Calculated properties

Hf0.5Zr0.5O2 (polar orthorhombic, No. 29) doped with La on 6.25% of cation sites and Cl on 3.12% of anion sites (fully relaxed, one Hf15Zr15La2O62Cl2 special quasirandom structure (SQS), single-domain, x_1 along the long axis and x_3 along P, with P referenced to fluorite) was studied in DFT-LDA (remark: not checked against measurements), where its piezoelectric strain coefficient d33 equals -3.7 pm/V, its piezoelectric strain coefficient d31 equals -0.9 pm/V, its piezoelectric strain coefficient d32 equals -2.8 pm/V, its piezoelectric strain coefficient d15 equals -1.6 pm/V, its piezoelectric strain coefficient d24 equals 8.0 pm/V and its substrate-clamped piezoelectric response d33,f along c equals -5.05 pm/V.
Within GGA-PBEsol, the polar Pca2₁ phase of HfO2 with 6.25 cat.% Mg and 12.5 cat.% Nb (fully relaxed, one Hf26Nb4Mg2O64 special quasirandom structure (SQS), single-domain, x_1 along the long axis and x_3 along P, with P referenced to fluorite) (remark: not checked against measurements) is found to have a piezoelectric strain coefficient d33 of -1.8 pm/V, a piezoelectric strain coefficient d31 of -4.7 pm/V, a piezoelectric strain coefficient d32 of -2.0 pm/V, a piezoelectric strain coefficient d15 of -3.3 pm/V, a piezoelectric strain coefficient d24 of 8.4 pm/V and a substrate-clamped piezoelectric response d33,f along c of -3.73 pm/V.
Within DFT-LDA, polar orthorhombic (Pca21) ZrO2 with Sr on 6.25% of the cation sites and W on 6.25% of the cation sites (stress-free, one quasi-random Zr28Sr2W2O64 cell, single domain, axis 1 the long one and 3 along the polarization as counted from fluorite) (remark: not checked against measurements; uncertain, as one strain is very soft) is found to have a piezoelectric strain coefficient d33 of -4.7 pm/V, a piezoelectric strain coefficient d31 of -1.5 pm/V, a piezoelectric strain coefficient d32 of -2.2 pm/V, a piezoelectric strain coefficient d15 of -1.9 pm/V and a piezoelectric strain coefficient d24 of 11.2 pm/V.
Within GGA-PBEsol, Si-doped polar orthorhombic Hf0.75Zr0.25O2 (Pca2₁) with Si on 3.12% of cation sites (fully relaxed, one Hf23Zr8SiO64 special quasirandom structure (SQS), single-domain, x_1 along the long axis and x_3 along P, with P referenced to fluorite) (remark: not checked against measurements) is found to have a piezoelectric strain coefficient d33 of -2.2 pm/V, a piezoelectric strain coefficient d31 of -4.6 pm/V, a piezoelectric strain coefficient d32 of -1.8 pm/V, a piezoelectric strain coefficient d15 of -5.5 pm/V, a piezoelectric strain coefficient d24 of 10.1 pm/V and a substrate-clamped piezoelectric response d33,f along c of -4.05 pm/V.
Within r²SCAN+rVV10, polar orthorhombic (Pca21) Hf0.5Zr0.5O2 with Al on 3.12% of the cation sites, Gd on 3.12% of the cation sites and compensating vacancies on 1.56% of the O sites (stress-free, one quasi-random Hf15Zr15AlGdO63 cell, single domain, axis 1 the long one and 3 along the polarization as counted from fluorite) (remark: not checked against measurements) is found to have a piezoelectric strain coefficient d33 of -2.4 pm/V, a piezoelectric strain coefficient d31 of -3.0 pm/V, a piezoelectric strain coefficient d32 of -2.2 pm/V, a piezoelectric strain coefficient d15 of -2.3 pm/V, a piezoelectric strain coefficient d24 of 9.5 pm/V and a substrate-clamped piezoelectric response d33,f along c of -3.98 pm/V.
orthorhombic Pca2_1 ZrO2:Mg (3.12% of cation sites) with compensating vacancies on 1.56% and additional uncompensated vacancies on 1.56% of the O sites (fully relaxed, one Zr31MgO62 special quasirandom structure (SQS), single-domain, x_1 along the long axis and x_3 along P, with P referenced to fluorite) was studied in r²SCAN (remark: not checked against measurements), where its piezoelectric strain coefficient d33 equals -2.2 pm/V, its piezoelectric strain coefficient d31 equals -3.1 pm/V, its piezoelectric strain coefficient d32 equals -2.8 pm/V, its piezoelectric strain coefficient d15 equals -3.4 pm/V, its piezoelectric strain coefficient d24 equals 9.6 pm/V and its substrate-clamped piezoelectric response d33,f along c equals -3.98 pm/V.
Within r²SCAN+rVV10, polar orthorhombic (space group No. 29) Hf0.5Zr0.5O2 co-substituted with Gd (6.25% of cation sites) and Si (3.12% of cation sites) plus compensating O-site vacancies (1.56% of O sites) (fully relaxed, one Zr15Hf14Gd2SiO63 special quasirandom structure (SQS), single-domain, x_1 along the long axis and x_3 along P, with P referenced to fluorite) (remark: not checked against measurements) is found to have a piezoelectric strain coefficient d33 of -0.8 pm/V, a piezoelectric strain coefficient d31 of -0.8 pm/V, a piezoelectric strain coefficient d32 of -2.2 pm/V, a piezoelectric strain coefficient d15 of 2.3 pm/V, a piezoelectric strain coefficient d24 of 12.6 pm/V and a substrate-clamped piezoelectric response d33,f along c of -1.81 pm/V.
Within HSE, the polar Pca2₁ phase of Hf0.5Zr0.5O2 with 3.12 cat.% Ca and 3.12 cat.% W (fully relaxed, one Hf15Zr15CaWO64 special quasirandom structure (SQS), single-domain, x_1 along the long axis and x_3 along P, with P referenced to fluorite) (remark: not checked against measurements) is found to have a piezoelectric strain coefficient d33 of -1.8 pm/V, a piezoelectric strain coefficient d31 of -7.3 pm/V, a piezoelectric strain coefficient d32 of -1.7 pm/V, a piezoelectric strain coefficient d15 of -5.2 pm/V, a piezoelectric strain coefficient d24 of 6.2 pm/V and a substrate-clamped piezoelectric response d33,f along c of -3.98 pm/V.